First-principles data

According to r2SCAN, the (11-1) surface of V5Se8 (space group C2/m) has an adsorption energy of whole N2 in r2SCAN of -0.25 eV.
At the r2SCAN level, the (112) surface of Mn3CuAl4 (space group Pmmm) shows an adsorption energy of whole N2 in r2SCAN of -0.25 eV.
According to r2SCAN, the (210) surface plane of MoRhP (space group Pnma, no. 62) has an adsorption energy of whole N2 in r2SCAN of -0.86 eV.
According to r2SCAN, the (100) surface of Ni3CuO (space group Pm-3m) has an adsorption energy of whole N2 in r2SCAN of -1.18 eV.
At the r2SCAN level, the (010) surface plane of Sr₂Pd₃ (space group Cmce, no. 64) shows an adsorption energy of whole N2 in r2SCAN of -0.33 eV.
At the r2SCAN level, the (001) surface plane of Y₂Ir (space group Pnma, no. 62) shows an adsorption energy of whole N2 in r2SCAN of -1.62 eV.
At the r2SCAN level, the (0001) surface plane of Li₂Y₂Zn₁₅ (space group R3̄m, no. 166) shows an adsorption energy of whole N2 in r2SCAN of -0.46 eV.
At the r2SCAN level, the (001) surface of SmFe2Al (space group Pmma) shows an adsorption energy of whole N2 in r2SCAN of -1.25 eV.
According to r2SCAN, the (010) surface plane of YIrCd₂ (space group Cmcm, no. 63) has an adsorption energy of whole N2 in r2SCAN of -0.36 eV.
At the r2SCAN level, the (001) surface of SrInAs (space group Pnma) shows an adsorption energy of whole N2 in r2SCAN of -0.23 eV.
At the r2SCAN level, the (100) surface plane of Fe₁₃Ga₃ (space group Amm2, no. 38) shows an adsorption energy of whole N2 in r2SCAN of -0.28 eV.
According to r2SCAN, the (103) surface plane of ScCu₂Si₂ (space group I4/mmm, no. 139) has an adsorption energy of whole N2 in r2SCAN of -0.37 eV.
According to r2SCAN, the (010) surface plane of Cu₄Al₃ (space group Pm, no. 6) has an adsorption energy of whole N2 in r2SCAN of -0.48 eV.
According to r2SCAN, the (014) surface plane of Ti₄Ge₃Si (space group P2₁/m, no. 11) has an adsorption energy of whole N2 in r2SCAN of -0.58 eV.
According to r2SCAN, the (110) surface of Ba4Sn2O (space group P21/m) has an adsorption energy of whole N2 in r2SCAN of -0.58 eV.
At the r2SCAN level, the (001) surface plane of Sr₄AuCd₃ (space group Pmm2, no. 25) shows an adsorption energy of whole N2 in r2SCAN of -0.24 eV.
At the r2SCAN level, the (110) surface of B2 YIn (space group Pm-3m) shows an adsorption energy of whole N2 in r2SCAN of -0.89 eV.
According to r2SCAN, the (010) surface plane of FeCo₆ (space group C2/m, no. 12) has an adsorption energy of whole N2 in r2SCAN of -0.31 eV.
At the r2SCAN level, the (001) surface plane of Ca₂InN (space group Cmcm, no. 63) shows an adsorption energy of whole N2 in r2SCAN of -0.26 eV.
According to r2SCAN, the (101̄) surface plane of Sr₂Mg₂Bi₃ (space group C2/m, no. 12) has an adsorption energy of whole N2 in r2SCAN of -0.22 eV.
At the r2SCAN level, the (0001) surface of CoRu7 (space group P-6m2) shows an adsorption energy of whole N2 in r2SCAN of -0.72 eV.
According to r2SCAN, the (101) surface of SrPtSn (space group Pnma) has an adsorption energy of whole N2 in r2SCAN of -0.18 eV.
At the r2SCAN level, the (111) surface plane of wallisite (TlPbCuAs₂S₅) shows an adsorption energy of whole N2 in r2SCAN of -0.06 eV.
According to r2SCAN, the (010) surface plane of Hf₃CuO (space group Cmcm, no. 63) has an adsorption energy of whole N2 in r2SCAN of -3.38 eV.